Simulation summary

cubic Sr3Ge4O12 (Im-3m)
functional: r2SCAN
density: 5.72 g/cm³
energy above competing phases: 239 meV/atom
cohesive energy: 4.94 eV/atom
states at Fermi level: 0.34 per eV per atom

orthorhombic Bi2In3S7 (Cmc21)
functional: r2SCAN+rVV10
density: 5.57 g/cm³
energy above competing phases: 124 meV/atom
cohesive energy: 3.40 eV/atom
states at Fermi level: 0.29 per eV per atom

LiMgPtGe (F-43m)
functional: r2SCAN
density: 8.36 g/cm³
energy above competing phases: -10 meV/atom
cohesive energy: 3.86 eV/atom
states at Fermi level: 0.28 per eV per atom

cubic Pd7Au (Fm-3m)
functional: r2SCAN
density: 12.79 g/cm³
energy above competing phases: 5 meV/atom
cohesive energy: 4.04 eV/atom
states at Fermi level: 1.23 per eV per atom

hexagonal KZnSb (P-6m2)
functional: r2SCAN
density: 3.97 g/cm³
energy above competing phases: 12 meV/atom
cohesive energy: 2.13 eV/atom

monoclinic La4B2N5 (C2/m)
functional: r2SCAN
density: 6.53 g/cm³
energy above competing phases: -1 meV/atom
cohesive energy: 6.26 eV/atom
states at Fermi level: 0.11 per eV per atom

hexagonal InTaS2 (P-6m2)
functional: r2SCAN+rVV10
density: 7.28 g/cm³
energy above competing phases: -39 meV/atom
cohesive energy: 5.27 eV/atom
states at Fermi level: 0.33 per eV per atom

orthorhombic La3GaSe6 (Cmc21)
functional: r2SCAN
density: 5.37 g/cm³
energy above competing phases: 2 meV/atom
cohesive energy: 4.92 eV/atom

orthorhombic ordered Mg0.5Zn0.5S (Pna21)
functional: r2SCAN
density: 3.02 g/cm³
energy above competing phases: 23 meV/atom
cohesive energy: 3.58 eV/atom

cubic HgPb7 (Fm-3m)
functional: r2SCAN
density: 11.33 g/cm³
energy above competing phases: 11 meV/atom
cohesive energy: 2.51 eV/atom
states at Fermi level: 0.41 per eV per atom

orthorhombic Rh2GeAs (Pmc21)
functional: r2SCAN+rVV10
density: 9.66 g/cm³
energy above competing phases: -24 meV/atom
cohesive energy: 5.30 eV/atom
states at Fermi level: 0.16 per eV per atom

Ag6Au7 (R-3m)
functional: r2SCAN
density: 13.92 g/cm³
energy above competing phases: 86 meV/atom
cohesive energy: 3.16 eV/atom
states at Fermi level: 0.25 per eV per atom

tetragonal ordered MgTe0.25Se0.5S0.25 (P-4m2)
functional: r2SCAN
density: 3.19 g/cm³
energy above competing phases: 33 meV/atom
cohesive energy: 3.53 eV/atom

cubic Pd7Te (Fm-3m)
functional: r2SCAN+rVV10
density: 11.69 g/cm³
energy above competing phases: 38 meV/atom
cohesive energy: 4.31 eV/atom
states at Fermi level: 1.26 per eV per atom

monoclinic In2Sb2C4N2H16S7 (C2/c)
functional: r2SCAN+rVV10
density: 2.80 g/cm³
energy above competing phases: 39 meV/atom
cohesive energy: 3.67 eV/atom

orthorhombic ZrSn2Se4 (Pbam)
functional: r2SCAN+rVV10
density: 5.37 g/cm³
energy above competing phases: 38 meV/atom
cohesive energy: 4.30 eV/atom

orthorhombic LiGeNbO5 (Pnma)
functional: r2SCAN+rVV10
density: 4.32 g/cm³
energy above competing phases: 28 meV/atom
cohesive energy: 5.79 eV/atom

SrMgBi2 (I4/mmm)
functional: r2SCAN+rVV10
density: 6.97 g/cm³
energy above competing phases: 11 meV/atom
cohesive energy: 2.93 eV/atom
states at Fermi level: 0.21 per eV per atom

trigonal ordered Zr0.25Ti0.75As (P3m1)
functional: r2SCAN
density: 6.14 g/cm³
energy above competing phases: 9 meV/atom
cohesive energy: 5.02 eV/atom
states at Fermi level: 0.44 per eV per atom

B1 PbTe
functional: optB86b-vdW
density: 8.08 g/cm³
energy above competing phases: -231 meV/atom
lab value: density = 8.16 g/cm³ (altaite, 293 K)

SrCoGe2O6 (C2/c)
functional: r2SCAN+U
density: 5.11 g/cm³
energy above competing phases: -5 meV/atom

orthorhombic FeCo2B (Pnma)
functional: r2SCAN
density: 8.06 g/cm³
energy above competing phases: 74 meV/atom
cohesive energy: 5.24 eV/atom
states at Fermi level: 0.59 per eV per atom

Sc5Ge4 (Cmce)
functional: r2SCAN
density: 4.76 g/cm³
energy above competing phases: -7 meV/atom
cohesive energy: 4.89 eV/atom
states at Fermi level: 0.36 per eV per atom

monoclinic Mg3CuGa3 (C2/m)
functional: r2SCAN
density: 4.50 g/cm³
energy above competing phases: 30 meV/atom
cohesive energy: 2.67 eV/atom
states at Fermi level: 0.31 per eV per atom

orthorhombic Sc2RhB6 (Pbam)
functional: r2SCAN
density: 4.98 g/cm³
energy above competing phases: -50 meV/atom
cohesive energy: 6.41 eV/atom
states at Fermi level: 0.30 per eV per atom

BaBS3 (Pnnm)
functional: r2SCAN+rVV10
density: 2.86 g/cm³
energy above competing phases: 105 meV/atom
cohesive energy: 4.77 eV/atom

orthorhombic PtAl5 (Cmmm)
functional: r2SCAN
density: 5.98 g/cm³
cohesive energy: 4.27 eV/atom
states at Fermi level: 0.388 per eV per atom

monoclinic ordered ZnSiAs0.5P1.5 (C2)
functional: r2SCAN+rVV10
density: 3.81 g/cm³
energy above competing phases: 4 meV/atom
cohesive energy: 3.70 eV/atom

hexagonal Re3Fe (P63/mmc)
functional: r2SCAN
density: 18.46 g/cm³
cohesive energy: 6.63 eV/atom
states at Fermi level: 0.83 per eV per atom

orthorhombic BaTb2Te4 (Pnma)
functional: r2SCAN
density: 6.34 g/cm³
energy above competing phases: -31 meV/atom

Tm3NiSi3 (C2/m)
functional: r2SCAN
density: 8.24 g/cm³
energy above competing phases: 6 meV/atom
states at Fermi level: 0.51 per eV per atom

tetragonal YPd2Si2 (I4/mmm)
functional: PBEsol
density: 7.15 g/cm³
energy above competing phases: -65 meV/atom
states at Fermi level: 0.47 per eV per atom